[ωB97M-V/SMD//B3LYP-D4 with 12 explicit outer waters and a learned potential's vibrations] aqueous conversion of [Ce(H2PO4)(OH)(H2O)6]²⁺ (square antiprismatic, singlet, ligand bound by 1 phosphoryl O, protonated at phosphoryl O ×2) to [Ce(H2PO4)(OH)(H2O)6]²⁺ (dodecahedral, singlet, ligand bound by 1 phosphoryl O, protonated at phosphoryl O ×2), ligand, in any protonation state: phosphate (remark: not checked against measurements; unsure by about 10 kJ/mol): Gibbs energy change under standard-state conditions at 25 °C = 46.0 kJ mol⁻¹
[DD-PBE0 on r²SCAN geometries] an extra Sc atom in amorphous Si3N4, charge +1, mean over cells (remark: not checked against measurements; a learned potential made the glass; the guest binds to a flaw of the glass in some cells; a lower path may be missing): migration energy barrier to a distance of 10 Å, referenced to the lowest site = 4.72 eV
[transition-state theory on PBE0-D3(BJ)] gas-phase reaction MoO2Br2 + H2 → MoO2HBr + HBr (remark: not checked against measurements): common logarithm of the pseudo-unimolecular rate constant in s⁻¹ at 200 °C with the co-reactant at 100 Pa = -11.2, common logarithm of the pseudo-unimolecular rate constant in s⁻¹ at 300 °C with the co-reactant at 100 Pa = -8.5, common logarithm of the pseudo-unimolecular rate constant in s⁻¹ at 400 °C with the co-reactant at 100 Pa = -6.6
[rev-vdW-DF2 on r²SCAN+rVV10 geometries] SiOCN (amorphous, 11 at% H, model formula Si40O40N18C10H14), reaction Si-O + H2 → Si-H + H-O of one molecule with one Si-O bond, one representative site, d(Si–O) = 1.63 Å, ∠Si–O–Si = 160°, attacked Si bound to 3 O + 1 C, leaving O to 2 Si (remark: not checked against measurements; the glass is a bond-switching model): pre-reaction complex (PRC) formation energy from the free gas molecule and the empty glass host = 0.27 eV
[scalar-relativistic r²SCAN] P + Tc system (two neutral atoms in free space), spin-polarized (unrestricted), lowest state found: excess of α over β electrons at an interatomic distance of 0.5 Å = 0.00, excess of α over β electrons at an interatomic distance of 0.6 Å = 2, excess of α over β electrons at an interatomic distance of 0.7 Å = 2, excess of α over β electrons at an interatomic distance of 0.8 Å = 2, excess of α over β electrons at an interatomic distance of 0.9 Å = 2, excess of α over β electrons at an interatomic distance of 1 Å = 0.00
[rev-vdW-DF2] CH2CHCCH on Rh(211) (remark: this method missed its lab check on binding energies): harmonic-oscillator adsorption free energy at 10 Pa, 200 °C = -2.46 eV, harmonic-oscillator adsorption free energy at 10 Pa, 300 °C = -2.15 eV, harmonic-oscillator adsorption free energy at 10 Pa, 400 °C = -1.85 eV
[PBE0-D3(BJ)/SMD//B3LYP-D4] Sn silicate Sn-O scission by HF2⁻ (Sn(OH)3-OSi(OH)3 cluster, aqueous phase), 3 extra explicit H2O, [etchant] = 1 M, incoming ligand coordinates to the metal first (remark: this method missed its lab check; the change with temperature is unreliable; the metal has fewer neighbors than in many solids, so may react far more easily than its film; the metal may hold too few waters; ωB97M-V's barriers on metals are below measured ones; forms with a further bridge, which can be much lower, were left out): decadic logarithm of the Eyring–Polanyi rate per bond in s⁻¹ at 80 °C with etchant at 1 mol dm⁻³ = 6.2
[ωB97M-V//ωB97X-D3(BJ)] Cl⁺ elimination from WFCl⁺ in vacuum to yield WF (remark: not checked against measurements; includes a large, rough spin-orbit shift): dissociation energy at 0 K = 9.57 eV
[rev-vdW-DF2] elementary step CH4* → CH3* + H* on CH3-precovered Ir(111) (7.8 CH3/nm²), slab cell with a surface area of 1.03 nm² (remark: not checked against measurements): reaction energy at infinite separation of the adsorbed species = 1.11 eV
[r²SCAN+rVV10] Si2Cl6 adsorbed on bare monoclinic ZrO2(-111), coverage 0.75 per nm², intact (remark: at best metastable, as a reacted form is lower in r2SCAN+rVV10): shortest bond length between an Cl atom of the adsorbate and an Zr atom of the surface = 2.70 Å, shortest bond length between an Si atom of the adsorbate and an O atom of the surface = 1.68 Å, largest change in silicon-chlorine bond length on adsorption = 0.179 Å, largest Δd(Si-Si) on adsorption = 0.037 Å
[scalar-relativistic r²SCAN] Ca + Ga system (two neutral atoms in free space), spin-polarized (unrestricted), lowest state found: ⟨S^2⟩ at 1.8 Å separation = 3.76, ⟨S^2⟩ at 2 Å separation = 3.75, ⟨S^2⟩ at 2.2 Å separation = 3.75, ⟨S^2⟩ at 2.4 Å separation = 3.75, ⟨S^2⟩ at 2.6 Å separation = 3.75
[rev-vdW-DF2] Sb_6 on Si(111):CH3, one CH3 per outermost Si atom, lowest-energy structure found, unreacted with the surface (remark: the same calculation in r2SCAN+rVV10 missed its lab check): Eb = [n E_adatom/slab − E_cluster/slab − (n − 1) E_slab]/n = 2.32 eV, ΔE for detaching one adatom to infinite separation on the surface = 2.85 eV, mean adsorption energy per atom relative to free atoms (positive = exothermic) = 2.47 eV, energy to split into supported clusters of 4 and 2 atoms = 1.20 eV, energy to split into supported clusters of 3 and 3 atoms = 2.76 eV